| compound | symmetry | case | experiment | method | electron affinity [eV] |
|---|---|---|---|---|---|
| SnBiSbTe4 | - | neutral Bi-on-Sb antisite in a sheet, 28-atom cell | - | DFT-PBEsol | 4.41 |
| 6H-zinc sulphide(10$\bar{1}$0) | P6$_3$mc | 10.9 Å slab | ZnS (phase not stated): electron affinity 3.9 eV (300 K) | WC | 4.19 |